DFT results

compound; space group; theory; result
Bi1 S3 Sb1; Pmn2_1; rVV10; volume per atom 25.8 A^3/atom
lithium magnesium aluminum selenide LiMg2AlSe4; I-4; HSE06; average electron effective mass 0.22 m₀